Calculated properties

- hexagonal ordered WSe1.5Te0.5 in P-6m2, neutral selenium self-interstitial, supercell size: 48 atoms: r2SCAN+rVV10 largest host-atom relaxation distance 1.639 Å